compound; system; functional; remark; migration barrier of the pair of substitutional Al and a vacancy on Ir sites (along [-101]) [eV]; migration barrier of the pair of substitutional Al and a vacancy on Ir sites (along [1-21]) [eV]
Al diffusion along the Si-terminated 3C-SiC(111)/Ir(111) coincidence interface; lattices matched 4:3 by surface cells, in-plane rotation 30°, SiC lattice strained to fit by 1.9% and 1.9%; DFT (PBEsol); "the same calculation in r2SCAN missed its lab check; an idealized interface"; 2.89; 2.89